DFT results

## transition state for inward diffusion of B at CoSi₂(110) with mixed Co/Si termination, 1.2 × 10¹⁴ B atoms/cm², between the preferred adsorption site and the preferred site up to 2.15 Å below the surface
rev-vdW-DF2 results
perpendicular height of boron measured from the outermost atoms of the clean surface: 0.15 Å
distance from the boron atom to its nearest cobalt neighbor: 1.89 Å
distance from the boron atom to its nearest silicon neighbor: 1.96 Å
B Bader charge: -0.82 e

## interstitial boron just below the tungsten (110) surface, areal boron concentration 1.8 nm⁻², lowest-energy configuration with the atom 2.15–4.3 Å below the surface
rev-vdW-DF2 results
perpendicular height of boron measured from the outermost atoms of the clean surface: -3.23 Å
distance from the boron atom to its nearest tungsten neighbor: 2.00 Å
B Bader charge: -1.05 e

## interstitial boron just below the molybdenum (100) surface, 1.3 B atoms/nm², lowest-energy site within 2.15 Å below the surface
rev-vdW-DF2 results
remark: a host atom moved far off its site; metastable, as a structure with a displaced host atom lies lower
perpendicular height of boron measured from the outermost atoms of the clean surface: -0.72 Å
distance from the boron atom to its nearest molybdenum neighbor: 2.17 Å
B Bader charge: -0.85 e